Calculated properties

With HSE06, we obtain for NaSr2BiO in P4/mmm a calculated E_gap of 0.9 eV. Calculations on FrRbBr2 in R-3m with r2SCAN+rVV10 yield a m_e* (∥ ab) of 0.36 m_e and a m_e*[001] of 0.37 m_e.